Calculated properties

crystal; system; method; remark; log10 of the prefactor in s⁻¹ (including the zero-point term, 900 °C)
densified glassy SiO2; reaction Si-O + HCl → Si-Cl + H-O of one molecule with one Si-O bond, a single typical 1.62 Å bond between the attacked Si (bound to 4 O) and the leaving O (bound to 2 Si, bond angle 139°); transition-state theory on r²SCAN+rVV10; "not checked against measurements; the glass is a bond-switching model; the attacked bond doesn't fully break; no tunnelling or back reaction"; 13.1